Simulation summary

Q: What does PBEsol (partly with r2SCAN force constants) + T-matrix and Boltzmann transport give for germanium on the zirconium site in baddeleyite (zirconia) (with 1 × 10²⁰ cm⁻³ of charge-neutral defects) (remark: the same calculation in r2SCAN missed its lab check; the host's anharmonic force constants fit less well than usual)?
A: The mean defect-induced phonon scattering rate at 1.5 THz is 1.0 ns⁻¹, the mean defect-induced phonon scattering rate at 2 THz is 3.2 ns⁻¹, the mean defect-induced phonon scattering rate at 3 THz is 31 ns⁻¹, the mean defect-induced phonon scattering rate at 4 THz is 70 ns⁻¹, the mean defect-induced phonon scattering rate at 6 THz is 72 ns⁻¹ and the mean defect-induced phonon scattering rate at 8 THz is 110 ns⁻¹.

Task: estimate the rev-vdW-DF2 result for a bilayer of PtSSe (Se-Pt-S from the bottom) on PtSSe (S-Pt-Se from the bottom) sliding from AbC AcB to AbC BaC stacking (atomic planes listed from the bottom, A/B/C for anions and a/b/c for cations) (remark: the same calculation in r2SCAN+rVV10 missed its lab check; sensitive to the choice of valence shells).
Answer: shear domain wall width (Frenkel-Kontorova model) 2.97 nm

Task: estimate the DFT-r2SCAN result for a Ga atom (bonded to 4 O; 1.89 Å from the defect) at an O vacancy (charge +2; the missing O was bonded to 3 Ga; nearest metals Ga at 1.9 Å, Ga at 1.9 Å, Ga at 2.1 Å, Ga at 3.2 Å and Zn at 3.5 Å) in amorphous Ga-Zn mixed oxide with a molar Ga-to-Zn ratio of 2:1 (remark: such values missed their lab check; a learned potential made the glass; includes a lasting rearrangement of the glass).
Answer: C_Q (e²qQ/h) of ⁷¹Ga 12.4 MHz and asymmetry parameter of the nuclear quadrupole interaction 0.51

Task: estimate the DFT-HSE06 result for a defect pair of fluorine on the oxygen site and a germanium monovacancy in quartz-type germanium dioxide (charge 0, spin 1/2, about C1 symmetry, nucleus: F with 1 Ge at 1.71 Å, part of the defect, 2.91 Å from the atom with the most spin) (remark: in a test radical the isotropic part was over 25% off the all-electron value).
Answer: ¹⁹F hyperfine A-tensor eigenvalue with the smallest absolute value -3.90 MHz, ¹⁹F principal hyperfine coupling constant (intermediate in magnitude) -4.00 MHz, principal fluorine-19 hyperfine coupling of greatest magnitude 5.06 MHz and core-polarization contribution to the isotropic ¹⁹F hyperfine constant -0.12 MHz

Task: estimate the DD-PBE0 on HSE06 geometries result for a defect pair of fluorine on the oxygen site and indium on the tin site in rutile tin dioxide (charge +1, spin 1/2, about Cs symmetry, nucleus: In with 5 O at 2.06 to 2.29 Å and 1 F at 2.32 Å, part of the defect, 2.29 Å from the atom with the most spin) (remark: the isotropic part lacks core polarization).
Answer: isotropic hyperfine coupling constant a_iso for ¹¹⁵In -50.8 MHz and ¹¹⁵In anisotropic HF coupling A_aniso (A∥ = A_iso + 2A_aniso) -1.92 MHz

Q: What does PBEsol on HSE06 geometries give for a defect pair of a substitutional sulfur atom and a substitutional sulfur atom in diamond cubic silicon (charge +1, spin 1/2, about D3d symmetry, nucleus: Si with 1 S at 2.30 Å and 3 Si at 2.33 to 2.36 Å, with the most spin, mean of 6 alike) (remark: probably depends on the cell's size; sensitive to the k-mesh; the isotropic part lacks core polarization)?
A: The ²⁹Si Fermi contact term is -11.9 MHz and the anisotropic ²⁹Si hyperfine constant b (A∥ = a + 2b) is -4.32 MHz.

Task: estimate the HSE06 ΔSCF on r2SCAN geometries result for an O atom (neighbours Ga at 1.81 Å (which has 4 O), Zn at 1.87 Å (4 O), Zn at 2.07 Å (5 O); 2.63 Å from the defect) at an O vacancy (charge +2; the missing O was bonded to 2 Ga and 2 Zn; nearest metals Ga at 2.2 Å, Zn at 2.4 Å, Zn at 2.5 Å, Ga at 2.6 Å and Ga at 3.2 Å) in amorphous Ga-Zn mixed oxide with a molar Ga-to-Zn ratio of 1:1 (remark: not checked against measurements; a learned potential made the glass; without the cell's charged background, about 0.2 eV higher per unit of positive charge).
Answer: O 1s core-level shift (CLS) from the mean O binding energy in the pristine film -0.30 eV

Q: What does r2SCAN+rVV10 on rev-vdW-DF2 geometries give for an ordered monolayer of the phosphonic acid C11H26NO3P (R-PO(OH)2 → RPO3H* + H*, R = 11-aminoundecyl, H* on a surface anion) on pristine (110) surface of rutile TiO₂ (areal density 2.61 nm⁻², 1-molecule supercell) (remark: not checked against measurements; sensitive to the slab's thickness)?
A: The ΔE_rxn per molecule (vs uncoated surface + gas, negative if favourable) is -3.77 eV.

Task: estimate the rev-vdW-DF2 result for HfHF(ads) → HfF(ads) + H(ads) on HfN(100) with mixed Hf/N termination.
Answer: breaking Hf-H bond distance at the TS 3.37 Å, absolute value of the transition-state imaginary frequency, frozen slab 326 1/cm, net adsorbate charge at the transition state from Bader analysis -0.54 e and ZPE correction to the forward barrier -0.06 eV

Task: estimate the HSE06 on r2SCAN geometries result for a Zn atom (bonded to 4 O; 3.73 Å from the defect) at an O vacancy (charge +2; the missing O was bonded to 2 In and 2 Zn; nearest metals Zn at 2.1 Å, In at 2.3 Å, In at 2.3 Å, Zn at 2.4 Å and Zn at 3.5 Å) in amorphous In-Ga-Zn oxide (In:Ga:Zn = 2:1:3) (remark: such values missed their lab check; a learned potential made the glass).
Answer: ⁶⁷Zn NMR quadrupolar coupling parameter C_Q -18.8 MHz

Q: What does r2SCAN molecular dynamics give for the recoil ejection of O from the surface of (100)-oriented TiN with 22.4 × 10¹⁴ oxygen atoms/cm² added to its bare surface (PKA: outermost O with 2 O–Ti bonds to the surface, E_PKA = 9.905 eV, direction: outward normal, cell: 0.71 nm², temperature: 0 K, one trajectory)?
A: The kinetic energy of the oxygen atom's motion normal to the surface at 5.1 fs into the trajectory is 7.88 eV, the kinetic energy of the oxygen atom's motion normal to the surface at 11.27 fs into the trajectory is 4.50 eV, the kinetic energy of the oxygen atom's motion normal to the surface at 18.16 fs into the trajectory is 2.58 eV, the kinetic energy of the oxygen atom's motion normal to the surface at 28.89 fs into the trajectory is 1.54 eV, the kinetic energy of the oxygen atom's motion normal to the surface at 42.97 fs into the trajectory is 0.91 eV and the kinetic energy of the oxygen atom's motion normal to the surface at 59.72 fs into the trajectory is 0.62 eV.

Task: estimate the r2SCAN-D4//ωB97X-D3(BJ) result for the gas-phase protolysis MoO2Cl2 + PH3 → MoO2(PH2)Cl + HCl (remark: the same calculation in ωB97M-V missed its lab check on transition metals' reaction enthalpies).
Answer: ΔH of reaction at 298 K 82.4 kJ/mol

Q: What does r2SCAN on HSE06 geometries give for a defect pair of aluminum on the zirconium site and fluorine on the oxygen site in ordered Hf₀.₅Zr₀.₅O₂ in Pc, no. 7 (polar orthorhombic phase, Hf and Zr in alternate (001) planes, charge -1, spin 1/2, on the O site with 1 Hf and 2 Zr at a mean 2.11 Å, about C1 symmetry, nucleus: Al with 5 O at 1.90 to 1.98 Å and 1 F at 1.93 Å, part of the defect, 3.95 Å from the atom with the most spin) (remark: the isotropic part lacks core polarization)?
A: The ²⁷Al Fermi contact coupling A_iso is -0.37 MHz and the ²⁷Al anisotropic hyperfine constant b (A∥ = a + 2b) is -0.26 MHz.

Q: What does ωB97X-D3(BJ) give for the transition state of the gas-phase silylation Ir(cod)Cp + SiH4 → Ir(SiH3)(cod) + CpH (singlet path, step 1 of 2; cod: 1,5-cyclooctadiene)?
A: The imaginary frequency magnitude is 169 1/cm and the Hirshfeld partial charge summed over the first reactant's atoms is 0.03 e.

Q: What does r2SCAN-D4//ωB97X-D3(BJ) give for the gas-phase ion-pair formation e⁻ + Ti(NMe2)3(O2CH) → Ti(NMe2)2(O2CH)⁻ + NMe2⁺ (rearranged) + e⁻ (remark: not checked against measurements; a ground state's spin is unsure)?
A: The thermodynamic threshold energy at 0 K is 8.91 eV.

Q: What does optB88-vdW//rev-vdW-DF2 give for splitting of CH₃NH* into co-products CH₃* and NH* on the (111) face of platinum (remark: not checked against measurements)?
A: The reaction energy with each species adsorbed separately is -0.21 eV.

Q: What does DD-PBE0 on HSE06 geometries give for antimony on the nitrogen site in wurtzite aluminum nitride in P6₃mc, no. 186 (charge +1, spin 1/2, about C3v symmetry, nucleus: Al with 4 N at 1.88 to 1.90 Å, 3.56 Å from the atom with the most spin, mean of 6 alike)?
A: The ²⁷Al C_Q is 2.16 MHz and the Voronoi atomic spin population ρ is 0.000 electrons.

Task: estimate the HSE06 ΔSCF on r2SCAN+rVV10 geometries result for a C atom (bonded to 3 H and C; 1.9 Å above the adsorbate-free surface's top heavy atom) of intact adsorbed ZnEt2 on F-terminated m-HfO₂(1̄11) (18.3 F nm⁻²) (coverage 0.76 × 10¹⁴ cm⁻²) (remark: its lab check passed, but had no case like this; the surface is metastable, as it has a lower form; a bond of the surface opens).
Answer: C 1s binding energy (referenced to the vacuum level of the adsorbate-free surface, calibrated to one measured line) 289.84 eV

Task: estimate the ωB97M-V/SMD//B3LYP-D4 result for acid hydrolysis of the Si–N bond in the silicon nitride cluster model Si(OH)₃-NHSiH₃ by H₃O⁺ in aqueous solution (4 additional explicit water molecules, 1 M etchant, associative mechanism) (remark: this method missed its lab check; ωB97M-V's Si-N barriers are far below those from measured etch rates).
Answer: contribution of the gas-phase electronic energy to Δ‡G at T = 25 °C -57.5 kJ/mol, continuum solvation contribution to ΔG‡ at 25 °C 15.5 kJ/mol, zero-point energy contribution to the Gibbs free energy of activation at 25 °C 16.5 kJ/mol, thermal enthalpy component of the free energy barrier at 25 °C -5.6 kJ/mol and ΔG‡ − ΔH‡ at 25 °C (entropic term, −TΔS‡) 64.5 kJ/mol

Q: What does HISS give for V_N defect in the interface region of a-Al₂O₃ on a-Si₃N₄ (in a-Si₃N₄ 5.2 Å from interface 2, at a site bound to 3 Si, Fermi energy at the a-Si₃N₄ valence-band edge, against the isolated N₂ molecule) (remark: one site in one model; not checked against measurements)?
A: The formation energy for a defect charge of +2 is 1.69 eV, the formation energy for a defect charge of +1 is 2.37 eV, the formation energy for a defect charge of 0 is 5.37 eV, the formation energy for a defect charge of -1 is 8.10 eV and the formation energy for a defect charge of -2 is 11.92 eV.

Q: What does RPBE//rev-vdW-DF2 give for CH₃O adsorbed on Mo(321) with an I precoverage of 5.4 nm⁻² (supercell area of 1.11 nm²) (remark: the same calculation in rev-vdW-DF2 missed its lab check on clean surfaces)?
A: The E_form (ref. CH₄(g), H₂O(g), H₂(g)) is 0.88 eV and the change in adsorption energy relative to the clean surface (positive = weaker binding) is 1.05 eV.

Task: estimate the DFT-r2SCAN result for the Co_Si substitutional defect at the (114) symmetric [11̄0]-tilt grain boundary in C11b WSi₂ (substitutional at the most open Si site, one solute per 0.82 nm²) (remark: not checked against measurements; may not be fully relaxed).
Answer: bulk-to-segregation-site energy difference for the solute, substitutional in bulk WSi₂ as reference (negative = exothermic segregation) -0.90 eV

Task: estimate the DD-r2SCAN result for a defect pair of fluorine on the oxygen site and a hydrogen interstitial in α-alumina in R3̄c, no. 167 (total magnetic moment 0 μB for q = +2 and 1 μB for q = +1, metastable configuration at q = +2) (remark: one charge is never the lowest (negative U); the pair isn't bound at some charges; from an extrapolated curve; such values missed their lab check).
Answer: structural relaxation energy of the q = +1 state from the atomic positions of the q = +2 state 4.51 eV

Q: What does HSE06 on r2SCAN geometries give for a Ga atom (neighbours O at 1.86, 1.88, 1.90, 2.05 and 2.10 Å; nearest metal Zn at 3.08 Å; 4.56 Å from the defect) at an O vacancy with one H 3.7 Å away (charge 0; as H on metal; the missing O was bonded to 3 Ga; the metals nearest to the vacant site are Ga at 1.5 Å, Zn at 2.1 Å, Ga at 2.6 Å, Ga at 3.1 Å and In at 4.0 Å) in amorphous multicomponent oxide with In, Ga and Zn cations in a mole ratio of 1:4:1 (remark: a learned potential made the glass; this form is never the stable one in HSE06)?
A: The integrated s spin density within the atom's PAW sphere is 0.001 electrons, the p-electron spin moment of the atom within its PAW sphere is 0.001 electrons and the d-projected spin population within the atomic PAW sphere is 0.000 electrons.